Computed values

According to r2SCAN, Si migration by the interstitial mechanism in Ta (P42/mnm) (remark: this method missed its lab check) has an energy of the highest transition state relative to the substitutional impurity of 3.72 eV.